Simulation summary

formula & space group & system & functional & remark & result \\
\hline
(11-20) LiSbTe2 surface & R-3m, #166 & 6.4 Å film & PBEsol & - & average nearest-neighbor distance ⟨dNN⟩ 2.919 Å; slab thickness between the outermost nuclei 4.133 Å; smallest interatomic separation 2.867 Å \\
(010) ordered Sn0.2Ge0.8Se0.4Te0.6 surface & Cm, #8 & 4.1 Å film & rSCAN & - & valence band maximum below the vacuum level 4.77 eV \\
ordered Ga0.75Al0.25N & Pm, #6 & neutral O(i) defect, 32-atom cell, from the pure elements & MACE-MPA-0 (machine-learned potential) & - & energy of formation 0.87 eV \\
SnGeSSe & - & sheet & HSE06 & doubtful: the step to a band edge, which was taken from another method's bands, may not hold here & electron affinity χ 3.11 eV \\
Li4CdP2 (lithium cadmium phosphide) & R-3m, #166 & (11-20) face, 4.4 Å film & PBE & doubtful & smallest interatomic separation 2.373 Å \\
W2MoS4Se2 & Cm, #8 & 2D form, 2 layers & LDA & - & calculated direct gap Eg,dir 1.385 eV \\
(100) perovskite YTiO3 surface & - & 11.4 Å film & PBE & - & average nearest-neighbor distance ⟨dNN⟩ 2.034 Å; slab thickness between the outermost nuclei 10.30 Å; smallest interatomic separation 1.849 Å \\
PbCdSeTe & R3m & neutral Pb-on-Te antisite, 28-atom cell & LDA & - & net μ_spin per cell 0.004 μB; maximum spin magnetic moment on a single atom 0.000 μB \\